Simulation summary

crystal & space group & case & method & remark & result \\
\hline
amorphous In-Ga-Zn-O (In:Ga:Zn = 1:3:2) & - & O atom (bonded to 2 Ga and 1 Zn; 3.95 Å from the defect) at an O vacancy with one H 3.8 Å away (charge -1; as H on metal; the missing O was bonded to 3 Ga; the metals nearest to the vacant site are Ga at 1.4 Å, In at 2.1 Å, Zn at 2.4 Å, Ga at 3.3 Å and Ga at 3.4 Å) & r2SCAN & not checked against measurements; a learned potential made the glass; metals trap two of the electrons, and in HSE06 such forms are almost never as stable as charge +1; without the cell's charged background, about 0.2 eV higher per unit of positive charge; with the core hole its sign may differ & initial-state O 1s core-level shift (CLS) from the mean O binding energy in the defect-free film -0.34 eV; initial-state O 1s core-level binding energy shift relative to the same atom in the defect-free structure -0.61 eV \\
organosilicate glass (SiCOH) with CH2 as a quarter of its bridges (modelled as Si32C16O48H32) & - & one NH3 molecule, at one cell's bottleneck, in a ring of 10 Si, 3 C and 7 O atoms, centred 2.07 Å from the nearest atom of the undisturbed glass, closest contact H to O 1.94 Å & r²SCAN+rVV10 & the glass is a bond-switching model & jump length across the barrier 3.7 Å; Δr_max of the glass atoms (initial to final state of the jump) 1.5 Å; barrier height of that single hop above the higher of its two minima, at coarser numerical settings 0.32 eV; diffusion barrier of that individual hop from its more stable site, with coarser settings 0.61 eV \\
Ta2N & No. 162 & vacancy-mediated migration of Ir, Ta-substitutional, in a pair with V_Ta, rich limits at Δμi = 0 or zero vacancy formation energy, whichever is reached first, without other compounds & optB86b-vdW on r²SCAN geometries & the same calculation in r2SCAN missed its lab check; diffusion in real samples may be far faster & activation energy for diffusion including vacancy formation in the tantalum-rich limit 5.39 eV; activation energy for diffusion including vacancy formation in the nitrogen-rich limit 3.84 eV \\
IrAl & Pm-3m & Zn on Ir's site & RPBE on r²SCAN geometries & not checked against measurements & solution energy of Zn relative to bulk Zn and bulk Ir 1.90 eV \\
O-precovered W(110) (θ_O = 0.5 ML, 2×1, threefold hollows) after F adsorption to a coverage of 7.1 nm⁻² & - & reaction 1/2 F2(g) → F(surface), 1.13 nm² surface cell & rev-vdW-DF2//r²SCAN+rVV10 & r2SCAN+rVV10 missed its lab check; a rebuilt layer, which a real surface needn't reach & average ΔE of reaction over the coverage range from zero to the present coverage -3.63 eV; mean energy change of the reaction on going from 3.5 nm⁻² to this coverage -3.51 eV \\
gaseous PtCl2(CO) & - & name: carbonyldichloroplatinum & binary-encounter-Bethe (BEB) theory on G0W0 levels//ωB97X-D3(BJ) & not checked against measurements & Maxwellian-averaged ionization rate coefficient at an electron temperature of 2 eV 3.6e-16 m³/s; Maxwellian-averaged ionization rate coefficient at an electron temperature of 3 eV 3.1e-15 m³/s; Maxwellian-averaged ionization rate coefficient at an electron temperature of 5 eV 2.1e-14 m³/s; Maxwellian-averaged ionization rate coefficient at an electron temperature of 10 eV 1.1e-13 m³/s \\
(0001) surface of hexagonal La2O3, initially bare, after adsorbing 3.3 HF per square nanometre & - & 1.20 nm² surface cell & HSE06//r²SCAN+rVV10 & a rebuilt layer, which a real surface needn't reach & change in the vacuum level from the unmodified surface, with potentials aligned deep in the slab -1.33 eV \\
pristine Ru(0001) slab & - & band of the C-H stretch of CH3 bonded to N (the 3rd highest in wavenumber of 4 such; 3 modes per cell) at the reacting site after the step Ti(NMe2)4 → Ti(NMe2)3* + NMe2*, cell area 1.0 nm² & r²SCAN+rVV10 & such values missed their lab check in r2SCAN+rVV10; the product may have lower forms & ω_harm (intensity-weighted mean) 2856 cm-1; anharmonic vibrational frequency in the Morse approximation 2712 cm-1; ω_harm (D in place of H) 2061 cm-1 \\
Zr/AlN(10-10) (single adatom, bare surface) & - & - & transition-state theory on rev-vdW-DF2 with r²SCAN+rVV10's prefactor & the same calculation in r2SCAN+rVV10 missed its lab check on barriers & per-path rate constant for hopping in the direction with the second-lowest barrier at 25 °C 2.3e-40 s⁻¹; per-path rate constant for hopping in the direction with the second-lowest barrier at 100 °C 9.8e-30 s⁻¹; per-path rate constant for hopping in the direction with the second-lowest barrier at 250 °C 1.3e-17 s⁻¹; per-path rate constant for hopping in the direction with the second-lowest barrier at 400 °C 6.6e-11 s⁻¹ \\
initially unpassivated, dimerized silicon (100) in the buckled p(2×2) structure, after adsorbing 13.5 sulfur atoms per nm² & - & removal of one surface atom as Si(g), 1.18 nm² surface cell & r²SCAN+rVV10 & not checked against measurements; a rebuilt layer, which a real surface needn't reach; an upper bound & removal energy of the most easily removed site found, with surface species providing any ligands 7.67 eV \\
cubic Y2O3 & No. 206 & N(O)–Ca(Y) center, global-minimum configuration found for each charge state & HSE06 & the supercell may bias an open shell's anisotropy; not checked against measurements & lowest eigenvalue of the elastic dipole tensor in charge state +2, with the Fermi level at the VBM (positive for lattice expansion) 3.4 eV; intermediate principal value of the force dipole tensor (elastic dipole, positive for dilation of the crystal) in the +2 charge state, EF at the valence band top 9.7 eV; most positive principal value of the elastic dipole tensor for charge state +2, Fermi level pinned at the VBM (positive for an expansive defect) 12.0 eV \\
gas-phase reaction W(CH3)5(OH) + H2O → W(CH3)4(OH)2 + CH4 & - & - & ωB97M-V//ωB97X-D3(BJ) & - & Eckart tunnelling factor κ at 100 °C for the highest TS 3.1; Eckart tunnelling factor κ at 200 °C for the highest TS 1.9; Eckart tunnelling factor κ at 300 °C for the highest TS 1.6; Eckart tunnelling factor κ at 400 °C for the highest TS 1.4 \\
amorphous In-Ga-Zn-O (In:Ga:Zn = 2:3:1) & - & Zn atom (bonded to 4 O; 3.46 Å from the defect) at interstitial H (charge +1; as a hydroxyl; nearest metals In at 2.5 Å, In at 2.6 Å, In at 2.8 Å, In at 2.9 Å and Ga at 3.1 Å) & r2SCAN & such values missed their lab check; a learned potential made the glass & ⁶⁷Zn quadrupolar coupling constant C_Q -32.9 MHz; EFG tensor asymmetry 0.42 \\
amorphous In-Ga-Zn oxide (In:Ga:Zn = 5:1:3) & - & Zn atom (bonded to 5 O; 3.63 Å from the defect) at an O vacancy (charge 0; the missing O was bonded to 1 In, 1 Ga and 1 Zn; nearest metals Ga at 1.4 Å, Zn at 1.6 Å, In at 2.1 Å, Zn at 3.3 Å and Zn at 3.4 Å) & LAK on r²SCAN geometries & such values missed their lab check; a learned potential made the glass & ⁶⁷Zn quadrupolar coupling constant C_Q 22.8 MHz \\
aqueous [Mg(C2HO4)(H2O)4]⁺ ion & - & octahedral, singlet, ligand bound by 2 carboxyl O, protonated at carboxyl O; ligand, in any protonation state: oxalate & ωB97M-V/SMD//B3LYP-D4 with no outer waters & - & highest occupied molecular orbital (HOMO) energy -10.524 eV; lowest unoccupied MO energy (orbital may be spatially diffuse) 0.450 eV; ΔG_solv (implicit solvent) -385.6 kJ/mol; dipole moment about the center of mass 18.36 D \\
O(ads) on Mo(321) predosed with I to 6.3 atoms per nm² & - & surface cell area 1.11 nm² & RPBE//rev-vdW-DF2 & the same calculation in rev-vdW-DF2 missed its lab check on clean surfaces & formation energy referenced to gas-phase H2O and H2 -0.76 eV; shift in adsorption energy vs. the clean surface (positive if weaker) 0.66 eV \\
amorphous gallium zinc oxide with an atomic Ga:Zn ratio of 5:1 & - & O atom (neighbours Ga at 1.89 Å (which has 3 O), Ga at 1.98 Å (5 O), Ga at 2.06 Å (5 O); 3.02 Å from the defect) at an O vacancy (charge 0; the missing O was bonded to 3 Ga and 1 Zn; nearest metals Ga at 1.4 Å, Ga at 1.8 Å, Zn at 2.6 Å, Ga at 2.8 Å and Ga at 3.5 Å) & LAK on r²SCAN geometries & such values missed their lab check; a learned potential made the glass; includes a lasting rearrangement of the glass; the sign means little, as η is near 1 & ¹⁷O C_Q 3.78 MHz; EFG tensor asymmetry 0.99 \\
the aqueous cleavage of the Ti-O bond of Ti(OH)3-OTi(OH)3 (a cluster model of TiO2) by HCl & - & 3 further explicit waters, etchant at 1 mol/L, its parts already together, a path on which the metal first binds the new group & ωB97M-V/SMD//B3LYP-D4 & this method missed its lab check; the metal has fewer neighbors than in many solids, so may react far more easily than its film; the metal may hold too few waters; ωB97M-V's barriers on metals are below measured ones; forms with a further bridge, which can be much lower, were left out & activation free energy at 25 °C (largest rise from the reactants or any earlier minimum) 44.1 kJ/mol; log10 of the Eyring rate constant per bond (s⁻¹) at 25 °C and 1 M preassociated etchant 5.1 \\
amorphous gallium zinc oxide with an atomic Ga:Zn ratio of 2:1 & - & O atom (bonded to 2 Ga; 3.01 Å from the defect) at interstitial H (charge -1; as H on metal; nearest metals Ga at 1.6 Å, Ga at 2.7 Å, Zn at 3.0 Å, Zn at 3.0 Å and Ga at 3.1 Å) & r2SCAN & such values missed their lab check; a learned potential made the glass; usually not the lowest form at this charge & ¹⁷O C_Q 5.25 MHz; EFG tensor asymmetry 0.82 \\
defect-free freestanding 1H-WSe2 monolayer with one S atom on it & - & translocation transition state & r²SCAN+rVV10 & bonds of the sheet break open; the guest pulls one of the sheet's atoms from its place & guest–midplane distance 0.01 Å; atoms-in-molecules (Bader) charge of the sulfur atom -0.69 e; μ_S (PAW sphere) 0.00 Bohr magnetons; distance d(S–W) from the guest S to the sheet's closest W 2.26 Å; distance d(S–Se) from the guest S to the sheet's closest Se 2.38 Å; largest shift in position of a sheet atom 0.81 Å \\
silicon-rich hydrogenated amorphous silicon nitride (SiN:H) with 13% H (modelled as Si52N56H16) & - & reaction Si-H + HCl → Si-Cl + H2 of one molecule with one Si-H bond, at one 1.48 Å bond picked as typical, with the attacked Si bonded to 1 H, 2 N and 1 Si, and the leaving H to 1 Si, in the product & r²SCAN+rVV10 & the glass is a bond-switching model & distance between the attacked Si and the Cl of the molecule 2.09 Å \\
gas-phase reaction TaCl4(Me-amd) → TaCl3(Me-amd) + Cl & - & Me-amd: N,N'-dimethylacetamidinato & a collision-limit estimate on ωB97M(2)//PBE0-D3(BJ) & not checked against measurements & log10 of the upper-bound first-order rate constant (s⁻¹) in the high-pressure limit at 200 °C -23.9; log10 of the upper-bound first-order rate constant (s⁻¹) in the high-pressure limit at 300 °C -16.8; log10 of the upper-bound first-order rate constant (s⁻¹) in the high-pressure limit at 400 °C -11.7 \\
ZrSiO4 & I41/amd & Al on Si's site next to F on O's site, charge 0 & r2SCAN & such values missed their lab check, which had only other elements & Zr 3d EB(defective) − EB(pristine) in the initial-state picture for an atom 2.7 Å from the defect centre 0.07 eV; Zr 3d EB(defective) − EB(pristine) in the initial-state picture for an atom 3.0 Å from the defect centre 0.24 eV; Zr 3d EB(defective) − EB(pristine) in the initial-state picture for an atom 3.5 Å from the defect centre -0.20 eV; initial-state Zr 3d core-level binding-energy shift relative to the perfect crystal, averaged over 2 atoms 3.9 Å from the defect center -0.23 eV \\
isolated TiO2(101) slab of 6 cation layers cleaved from bulk anatase (I41/amd) & - & 2x1 cell, bare film, La-doped at 1 Ti sites with 1 interstitial H, cell area 39 Å², dopants in the 2nd cation layer & LDA on r²SCAN+rVV10 geometries & not checked against measurements & solution energy (taking up hexagonal La2O3 and H2O and giving off rutile TiO2) 1.124 eV per La; ΔE_vac(doped) − ΔE_vac(undoped) with ΔE_vac taken as dopant-side face minus far face -0.15 eV \\
amorphous In-Ga-Zn-O (In:Ga:Zn = 3:2:1) & - & O atom (bonded to 3 In and 1 Ga; 3.31 Å from the defect) at an O vacancy (charge +2; the missing O was bonded to 1 Ga and 3 Zn; nearest metals Zn at 2.4 Å, Zn at 2.5 Å, Zn at 2.6 Å, Ga at 2.7 Å and In at 3.1 Å) & r2SCAN & such values missed their lab check; a learned potential made the glass & ¹⁷O C_Q 3.65 MHz; EFG tensor asymmetry 0.57 \\
the reaction Rh(CH2CHCH2)2* → Rh(CH2CHCH2)* + CH2CHCH2* on Rh(100) & - & - & optB88-vdW//rev-vdW-DF2 & the same calculation in rev-vdW-DF2 missed its lab check & barrier height from the adsorbed reactant to the transition state 0.23 eV \\
solid Fe(C9H14P)(C5H5) (C9H14P has SMILES CC(C)(C)[PH+]=C1C=CC=C1) & - & molecular crystal, space group P212121, 4 formula units per primitive cell & PBE0-D4//rev-vdW-DF2 & the same calculation in rev-vdW-DF2 missed its lab check on differences between like compounds; melting and decomposition are ignored; this method overstates metal-organics' vapor pressures, on average over tenfold & log10 of the vapor pressure in Pa at 25 °C 1.0; log10 of the vapor pressure in Pa at 50 °C 2.2; log10 of the vapor pressure in Pa at 100 °C 4.2; log10 of the vapor pressure in Pa at 150 °C 5.6; sublimation temperature at 1 Torr vapor pressure 321 K \\
polar orthorhombic (Pca21) Hf0.5Zr0.5O2 with Ho on 6.25% of the cation sites and compensating vacancies on 1.56% of the O sites & - & zero pressure, single Hf15Zr15Ho2O63 SQS realization, lowest switching path found with all atoms free to move independently, 32 f.u. & r2SCAN & not checked against measurements & ΔEsw (switching barrier) 41.4 meV per formula unit \\
MgO & No. 225 & Rh(Mg), global-minimum configuration found for each charge state & r2SCAN & not checked against measurements & Ω_rel for q = +1 with EF at the valence-band maximum 1.2 Å3; relaxation volume for q = +1, EF at the CBM 11.0 Å3; formation energy shift per percent of tensile biaxial (001) strain, q = +1, at EF = EV -17 meV/%; dE_f/dε (uniaxial stress ∥ [110], tensile ε > 0, q = +1, EF = E_VBM) -8 meV/% \\
bare, distorted (100) surface of cubic TaN & - & N atom (bonded to 2 C and Si) of intact adsorbed SiH3(NiPr2), at a coverage of 0.65/nm² & r²SCAN ΔSCF on r²SCAN+rVV10 geometries & its lab check passed, but had no case like this; the thin slab distorts; the surface is metastable, as it has a lower form; the slab is probably too thin, so it may be 0.4 eV off; at best metastable, as a reacted form is lower & initial-state contribution to the N 1s core-level shift relative to the substrate peak -0.60 eV \\
interstitial H in amorphous In-W-Zn oxide (In:W:Zn = 3:1:2) & - & 155-atom sample no. 2 & DD-PBE0 + transition-state theory with r²SCAN prefactors & a learned potential made the glass; the activation energy is too high, to judge by measurements on In-Ga-Zn oxides & activation energy Ea for diffusion of the defect with charge +1 between 100 and 400 °C 1.00 eV; log10 of the Arrhenius prefactor of the diffusivity in cm²/s for charge +1 between 100 and 400 °C -1.9 \\
O diffusion along the coincidence interface of Cu(111) with O-terminated α-quartz SiO2(0001) & - & domain-matched at 4:1 surface unit cells, 0° twist, SiO2 carrying strains of 2.8% and 2.8% & RPBE & the same calculation in r2SCAN missed its lab check; an idealized interface; may depend on the cell's width & Em(O_i) along [1-21] 0.89 eV \\